First-principles data

[r2SCAN meta-GGA] zinc-blende cadmium telluride, under uniaxial strain of -2.4% in the [110] direction: electron effective mass m* = 0.09 m_0; vs lab value: unstrained CdTe (F-43m): electron mass 0.11 m_e (298 K)